First-principles data

Within HSE06, Cs2LiO4P (Cmc21) is found to have a computed E_g (direct) of 6.11 eV, a density ρ of 4.21 g/cm³ and a signed distance to the hull of all other phases (positive above) of -19 meV atom⁻¹.
Ba3Cu2F4S2 (I4/mmm) was studied in HSE06, where its computed E_g (direct) equals 2.85 eV.
Y4Fe3O12 (P-1) was studied in r²SCAN+U, where its computed E_g (direct) equals 0.95 eV.
AsI3Ra3 (Pmmm) was studied in HSE06, where its computed E_g (direct) equals 1.82 eV.
Mn2O9Zn7 (Cm) was studied in r²SCAN+U, where its computed E_g (direct) equals 0.97 eV.
Within HSE06, Ca5N6V2 (C2/m) is found to have a computed E_g (direct) of 1.27 eV.
Cs2F6GaTl (Fm-3m) was studied in HSE06, where its computed E_g (direct) equals 6.68 eV, its density ρ equals 5.48 g/cm³ and its signed distance to the hull of all other phases (positive above) equals -14 meV atom⁻¹.
Within HSE06, CaO4Y2 (Cmc21) is found to have a computed E_g (direct) of 4.86 eV.